Calculated properties

| formula | functional | result |
|---|---|---|
| threefold oxygen vacancy next to both dopants in (Ge, Y) co-doped ZrO2 at Δμ(O) = −3.9 eV | DFT-HSE06 | relaxation energy of the first electron 1.58 eV; optical depth of the first electron 3.46 eV; correlation energy U -0.563 eV; binding energy 1.27 eV |
| threefold-coordinated oxygen vacancy adjacent to Sc in HfO2 at Δμ(O) = −2 eV | VASP (PBEsol, Makov-Payne) | relaxation energy of the first electron 1.04 eV; binding energy 0.920 eV |